Calculated properties

With LDA, we obtain for the (110) facet of TiWN (space group I4₁md, #109) (8.9-Å-thick slab) (remark: doubtful: it includes the strain energy of another functional's geometry) a surface energy of 3.32 J/m².

With optPBE-vdW, we obtain for the (11-20) facet of SrAgIn₂ (space group R-3m, #166) (7.0-Å-thick slab) a surface energy of 0.68 J/m².

Calculations on the (100) surface of SrAg2GeSi (space group I4mm) (6.6 Å film) with HISS (remark: doubtful: it includes the strain energy of another functional's geometry) yield a surface energy of 0.99 J/m².

Calculations on the (11-20) facet of hexagonal CsVCl₃ (space group P6₃/mmc, #194) (10.8-Å-thick slab) with HISS (remark: not the ground state; doubtful: it includes the strain energy of another functional's geometry) yield a surface energy of 0.16 J/m².

With r2SCAN, we obtain for the (010) surface of CoCu5Al4 (space group C2/m) (5.9 Å film) a surface energy of 1.50 J/m².

Calculations on the (100) facet of Zr₂AgAl₂ (space group P4/mbm, #127) (16.6-Å-thick slab) with PBEsol yield a surface energy of 1.97 J/m².

Calculations on the (10-10) facet of Cd₃S₂Te (space group P6₃mc, #186) (3.7-Å-thick slab) with PET-OMAD-S (machine-learned potential) yield a surface energy of 0.25 J/m².

With HISS, we obtain for the (11-20) facet of Sc₂Au₄ZnGa (space group R-3m, #166) (11.5-Å-thick slab) (remark: doubtful: it includes the strain energy of another functional's geometry) a surface energy of 1.08 J/m².

With HISS, we obtain for the (11-20) facet of RhAl₃S₆ (space group R-3, #148) (12.0-Å-thick slab) (remark: doubtful: it includes the strain energy of another functional's geometry) a surface energy of 0.72 J/m².

With HSE06, we obtain for the (101) facet of Fe₂Pt₅Ni₃ (space group P4/mmm, #123) (10.6-Å-thick slab) (remark: doubtful: it includes the strain energy of another functional's geometry) a surface energy of 1.77 J/m².

With PBEsol, we obtain for the (110) surface of Fe2Ni3Cu (space group P4/mmm) (7.0 Å film) a surface energy of 2.61 J/m².

Calculations on the (110) facet of MnCo₂Al (space group Fm-3m, #225) (8.0-Å-thick slab) with PBEsol yield a surface energy of 2.73 J/m².

Calculations on the (100) surface of γ-TeO2 (space group P212121) (8.6 Å film) with PBEsol yield a surface energy of 0.50 J/m².

Calculations on the (110) facet of Ni₃In₄ (space group C2/m, #12) (7.8-Å-thick slab) with HISS (remark: doubtful: it includes the strain energy of another functional's geometry) yield a surface energy of 1.19 J/m².

With MACE-MPA-0 (machine-learned potential), we obtain for the (010) facet of V₄Ni₂P₃ (space group Amm2, #38) (10.5-Å-thick slab) a surface energy of 1.89 J/m².

Calculations on the (110) facet of Mg₂Sc₃Ni₂ (space group Cmmm, #65) (10.8-Å-thick slab) with PET-OMat-S (machine-learned potential) yield a surface energy of 1.20 J/m².